DFT results

Crystal; System; Functional; Remark; Spacing between cation layers 1 and 2 (counted from the polarization's positive face) [Å]; Spacing between cation layers 2 and 3 (counted from the polarization's positive face) [Å]; Spacing between cation layers 3 and 4 (counted from the polarization's positive face) [Å]; Spacing between cation layers 4 and 5 (counted from the polarization's positive face) [Å]; Spacing between cation layers 5 and 6 (counted from the polarization's positive face) [Å]
unsupported (001) nanosheet comprising 6 cationic layers of orthorhombic Pca21-HfO2; bulk P ∥ c, 1×2 cell, 2 × [OH⁻(ads) on the +P face, H⁺(ads) on the −P face] per 52 Å² cell; r²SCAN+rVV10; not checked against measurements; 2.407; 2.511; 2.504; 2.533; 2.547